transition-state theory on HSE06-D3(BJ)//r²SCAN+rVV10 with a ωB97M-V cluster correction predicts that the reaction Si3H8(g) → Si2H5* + SiH3* (dissociative adsorption) at the two atoms of one dimer (bare Si and bare Si) on otherwise H-terminated Si(001)-(2×1) (2.36 nm² simulation cell) (remark: r2SCAN+rVV10 missed its lab check on barriers; a lower path may exist) has a log₁₀ of the rate of crossing the barrier from the gas, per free site, in s⁻¹, at p = 1 Torr and T = 400 °C of -0.1, a log₁₀ of the rate of crossing the barrier from the gas, per free site, in s⁻¹, at p = 1 Torr and T = 600 °C of 0.2, a log₁₀ of the rate of crossing the barrier from the gas, per free site, in s⁻¹, at p = 1 Torr and T = 800 °C of 0.4, a log₁₀ of the rate of crossing the barrier from the gas, per free site, in s⁻¹, at p = 1 Torr and T = 1000 °C of 0.5, a log k (base 10, s⁻¹) referenced to the adsorbed state, T = 400 °C of 7.2 and a log k (base 10, s⁻¹) referenced to the adsorbed state, T = 600 °C of 8.5.